Simulation summary

With r2SCAN, we obtain for SrTaTeO6 [P-31c] a total magnetic moment per atom of 0.00 μB per atom.
Calculations on Sc6Ag2CO [Fm-3m] with r2SCAN yield an optical reflectivity R at 450 nm of 41 %, an optical reflectivity R at 550 nm of 45 %, an optical reflectivity R at 633 nm of 41 % and an optical reflectivity R at 650 nm of 43 %.
With r2SCAN+rVV10 shifted to the HSE06 gap, we obtain for GeS2F12 [Pnnm] a refractive index for 589 nm light polarised parallel to the a-axis of 1.47, a refractive index at 589 nm for light polarized along b of 1.49 and a n (E ∥ c, λ = 589 nm) of 1.52.
Calculations on Bi2PdF8 [C2/m] with r2SCAN+rVV10 yield an effective mass of electrons along the crystallographic b axis of 2.7 m_e.